Calculated properties

| formula | symmetry | case | theory | remark | calculated band gap [eV] | experiment |
|---|---|---|---|---|---|---|
| AgTbTe2 | P-421m | - | HISS | not the ground state | 1.7 | - |
| Na2PtS2 | Cmc21 | - | DFT-HSE06 | - | 2.3 | - |
| BaHgKSb | F-43m | - | DD-r2SCANH | doubtful: the k-points may have missed a band edge, or a crossing of bands | 1.5 | - |
| ClHNiO | P63mc | - | PBEsol+DMFT | - | 5.4 | - |
| Al4PtRh3(110) | P4/mmm | t_film = 10.4 Å | DFT-HSE06 | - | 0.0 | - |
| Be2MgP2 | P-3m1 | - | HSEsol | - | 1.2 | - |
| CdPb4S5(001) | I4/m | t_film = 5.9 Å | TM | - | 1.9 | - |
| Al4C6HfZr2 | R-3m | - | DFT-PBEsol | - | 0.0 | - |
| Sc2Se3 (scandium(III) selenide) | Fddd | - | DFT-HSE06 | - | 1.5 | band gap = 2.13 eV |
| Cs2Ni3S4 | Fmmm | - | GAM | - | 0.8 | - |
| TiTaCo2Al4 | P4mm | - | DFT-HSE06 | - | 0.0 | - |
| Si2Te2I | P-1 | - | HSE12 | doubtful: the cells may differ in a second way, such as a distortion that only some of them made, so their differences needn't come from the stated change | 2.3 | - |
| NbSn | Cmcm | - | DFT-HSE06 | - | 0.0 | - |
| CHf2Ru6(111) | Fm-3m | t_film = 9.1 Å | DFT-HSE06 | - | 0.0 | - |
| Ca2GaPd2(100) | C2/c | t_film = 4.8 Å | DFT-HSE06 | - | 0.0 | - |
| As2Ba8Hg3P6Zn | P1 | - | N12 | - | 0.4 | - |
| Ag5AlLa6 | Cmmm | - | DFT-PBEsol | - | 0.0 | - |
| scheelite-type cesium pertechnetate | I41/a | - | AM05 | - | 3.9 | - |
| Ca6SeS5 | C2/m | - | DFT-HSE06 | - | 3.3 | - |
| Rh2V3 | I4/mmm | - | DFT-r2SCAN | - | 0.0 | - |
| Cl7IMo2O2 | P1 | - | DFT-HSE06 | - | 1.3 | - |
| Ni4Pd(100) | I4/mmm | t_film = 8.9 Å | HISS | - | 0.0 | - |
| Fe4Ge2Y | - | (100) slab, thickness ≈ 7 Å, Pb substituted for the outermost Ge | DFT-r2SCAN | - | 0.0 | - |
| CoGaSc2(110) | Fm-3m | t_film = 6.8 Å | DFT-r2SCAN | not the ground state | 0.0 | - |
| Al2As4In3Sb(100) | Imm2 | t_film = 8.5 Å | HISS | - | 1.8 | - |
| HfMo2O8 (hafnium molybdate) | P-3m1 | - | LAK | - | 3.8 | - |
| hedyphane (As3Ca2ClO12Pb3) | - | - | DFT-HSE06 | - | 4.8 | - |
| BiIn2Sb3Te9 | Cm | 2D slab, 1-layer slab | r2SCAN+D3(BJ) | - | 0.4 | - |
| FeINaO6(11-20) | P312 | t_film = 7.5 Å | vdW-DF2 | - | 0.0 | - |
| Ag4Zr(110) | I4/m | t_film = 9.2 Å | v2-sregTM | - | 0.0 | - |
| CoW(11-20) | R-3m | t_film = 5.4 Å | DFT-HSE06 | - | 0.0 | - |
| Ge4Mo3Zr2(010) | P21/c | t_film = 10.2 Å | HSEsol | - | 0.0 | - |